| crystal | symmetry | system | theory | remark | result |
|---|---|---|---|---|---|
| rhombohedral NaLiNb2Se6 | R3, No. 146 | - | GGA-PBE | - | mean electron mass 0.50 electron masses |
| tetragonal Ba2SnTiO6 | P4/mmm, No. 123 | - | BLYP | - | calculated band gap 1.77 eV |
| NiAs-type platinum monobismuthide | - | - | GGA-PBE | - | resistivity times mean free path, ρλ (in the basal plane) 9.161 10⁻¹⁶ Ω m²; resistivity times mean free path, ρλ (along c) 12.18 10⁻¹⁶ Ω m² |
| orthorhombic AlOCl (aluminum oxide chloride) | Pmmn, No. 59 | - | PBE+D3(BJ) | - | bulk modulus 49 GPa |
| hexagonal SrIn2 | P63/mmc, No. 194 | +2% strain along the [1-100] axis, no transverse cell relaxation | GGA-PBE | - | density of states within about 0.2 eV of the Fermi level 0.188 states/eV per atom; energy relative to the unstrained cell 2.488 meV/atom; uniaxial stress, positive in tension 1.273 GPa |
| trigonal SnZrNb2S8 | P3m1, No. 156 | (0001) plane strained biaxially by +1.6%, remaining dimensions unchanged | DFT-LDA | - | density of states within about 0.4 eV of the Fermi level 0.368 states/eV per atom |
| SnZrSe2Te2 | - | two-dimensional crystal | GGA-PBE | - | mean distance to the nearest neighbour 2.786 Å; height between the outermost atoms 3.744 Å; lattice constant a 3.846 Å; lattice constant b 6.990 Å; mean distance from the Sn site to its 6 nearest neighbours 2.848 Å |
| ordered WS0.5Se1.5 | - | two-dimensional crystal, uniaxial ΔL/L_0 = +3% along the in-plane direction orthogonal to a shortest lattice vector | r²SCAN | - | mean electron mass 0.31 electron masses |
| Zn2SnSiO6 | R3 | +3% biaxial strain in the (11-20) plane | GLLB-SC | - | mean electron mass 0.28 electron masses |
| HfSiC2 | P3m1 | - | GLLB-SC | doubtful | mean electron mass 0.85 electron masses |
| tetragonal HfSi5N8 | I-4, No. 82 | - | PET-OMat-S (machine-learned potential) | - | bulk modulus 220 GPa |
| monoclinic GeSn2N4 | P21/m, No. 11 | +1.5% strain applied along the [001] axis | PET-OMat-S (machine-learned potential) | - | energy relative to the unstrained cell 1.343 meV/atom; uniaxial stress, positive in tension 1.863 GPa |
| Hf2ZrS6 | - | two-dimensional crystal, biaxial strain ε_∥ = -2% | HSE06@PBE | - | ionization potential 6.68 eV |
| HgZn7SeTe7 | Pm | +1% uniaxial strain along [001] | Stillinger-Weber (force field) | - | energy relative to the unstrained cell 0.605 meV/atom; uniaxial stress, positive in tension 0.705 GPa |
| orthorhombic SbTaO4 | Cmmm, No. 65 | - | MACE-MPA-0+D3(BJ) (machine-learned potential) | - | bulk modulus 158 GPa |
| hexagonal hafnium diboride | - | ε_biax = +2.4% in the (0001) plane | GGA-PBEsol | - | strain normal to the (0001) plane -1.338 % |